vdW-DF-cx gives a (100) film of IrNi4 (about 8 Å thick ({310} on the underlying cubic axes), with Cu for the outermost Ni) a density of states within about 0.2 eV of the Fermi level of 1.587 states/eV per atom, a spin polarisation near the Fermi level of -17.77 % and a largest spin moment on one atom of 0.592 μB.